r2SCANh run on Ca₂SnO₄ [Pbam, No. 55] finished: electronic part of the relative permittivity (ε_el) = 3.51, min ω_opt(Γ) = 109 cm⁻¹, top of the phonon spectrum at Γ with the LO–TO correction applied = 669 cm⁻¹
r2SCAN run on Cd₆In [P4/mmm, No. 123] finished: total magnetic moment per atom = 0.00 Bohr magnetons per atom
r2SCAN, with independent particles run on TcNi7 [Fm-3m] finished: imaginary part of the film's refractive index at 193 nm = 1.75, film RI at 193 nm = 1.22
r2SCAN+rVV10 run on Ni₂BiTe [P6̄m2, No. 187] finished: ratio of the second-largest to the largest principal plasma energy = 1, flat-surface solar absorptance = 34 %, light transmittance τ_v of a layer of thickness 10 nm under daylight illumination = 31 %, −ε_1/ε_2 at 633 nm = 0.59, reflectance at 633 nm = 65 %, reflectance contrast between polarisations at 633 nm = 10 points
an independent-particle absorption spectrum (r2SCAN, shifted to HSE06's gap) run on YScO₃ [P6₃cm, No. 185], gap: HSE06, wavelength: 589, thickness: 500 finished: computed absorption onset offset E_onset − E_g = 0.81 eV, n(589 nm) = 1.95, Δn at 589 nm = 0.036
HSE06+D3 run on LaV₃O₉ [P2₁/m, No. 11] finished: average volume per atom = 12.8 Å³/atom
r2SCAN run on Tl₃TaO₄ [P6₃, No. 173] (remark: without LO-TO splitting) finished: ω_max(Γ) = 830 cm⁻¹
a fit to the RPA's screening (on r2SCAN's bands) run on CuHg₂AlS₄ [I4̄2m, No. 121] finished: screening parameter = 1.24 Å⁻¹
HSE06 run on In₃SbSe₆ [P1̄, No. 2] finished: HSE06 Fermi surface complexity factor for electrons = 2.2, m_e* (HSE06, lightest direction) = 0.28 m_e, HSE06 conduction-band effective mass in the heavy-mass direction = 2.36 m_e, smallest HSE06-calculated vertical energy difference between the electron band and the next band near the CB edge = 0.07 eV, assured electron Fermi-surface complexity factor N_v*K* at the HSE06 level = 2.2, assured conduction-band density of states effective mass at the HSE06 level = 0.94 m_e
r2SCAN run on GdPd₂O₄(112) surface [I4₁/a, No. 88] finished: surface energy per unit area = 1.61 J/m²
linear response in r2SCAN run on Tm₃Os [Pnma, No. 62] finished: electron-phonon interaction constant λ = 0.40
r2SCAN run on PaV₃O₆ [R3, No. 146] finished: min ω_opt(Γ) = 146 cm⁻¹
r2SCAN+rVV10 run on CaLa₂Se₄ [I4̄2d, No. 122] finished: BTE-calculated LTC along the a axis at 300 K using r2SCAN = 1.49 W/m-K, b-axis lattice thermal conductivity at 300 K from the Boltzmann transport equation with r2SCAN = 1.49 W/m-K, c-axis lattice thermal conductivity at 300 K from the Boltzmann transport equation with r2SCAN = 1.54 W/m-K, MFP below which phonons contribute 50% of κ_lat at 300 K (r²SCAN, BTE) = 12.7 nm, lattice contribution to the thermal conductivity at 300 K (directional average, single isotope per element, r2SCAN + BTE) = 1.52 W/m-K, four-phonon scattering fraction for heat-carrying modes at 300 K from the Boltzmann transport equation with r2SCAN = 9.0 %
r2SCAN run on Rh5B2 [C2/c] finished: ΔH_f = -0.23 eV/atom
r2SCAN+U run on Li4Ni3Ti5O16 [P2/m], (100) surface finished: surface energy per unit area = 1.21 J/m²
PBEsol run on Ti₃ZnO(100) surface [Pm3̄m, No. 221] finished: surface energy per unit area = 1.68 J/m²
a device simulation on DFT inputs run on Ca₄SbBr₅ [C2/m, No. 12], wavelength: 355, thickness: 2000, diameter: 80, bias: 5, gap: HSE06, bands: semilocal, electron mobility: 5, hole mobility: 2.6, permittivity: 10 (remark: with an input set by hand) finished: electron drift mobility in the photodiode = 5.0 cm2/V·s, hole drift mobility in the photodiode = 2.6 cm2/V·s
HSE06 run on CdBeSe₂ [Pna2₁, No. 33] finished: computed E_gap = 2.87 eV
r2SCAN run on YAuIn₂(114) surface [I4/mmm, No. 139] finished: surface energy per unit area = 0.89 J/m²
PBEsol run on Pd3Ge4 [R-3m] finished: ρ_calc = 8.44 g/cm³, energy above the convex hull of competing phases = 107 meV per atom, density of states at the Fermi level = 0.37 per eV per atom
r2SCAN run on Mn4RhS8 [R3m] finished: total magnetic moment per atom = 0.38 Bohr magnetons per atom
r2SCAN, without spin-orbit coupling, over all directions run on BaCaTi2O6 [Amm2] finished: effective mass of electrons = 0.85 m_e
r2SCAN+rVV10 run on BaAu₂SiSe₄ [I222, No. 23] (remark: without LO-TO splitting) finished: ω_max(Γ) = 414 cm⁻¹
anisotropic Eliashberg theory in r2SCAN run on Na₃BaGe₃ [C2/m, No. 12], spin-orbit: if heavy finished: anisotropic Eliashberg T_c (r2SCAN, with any spin-orbit correction) = 0.0 K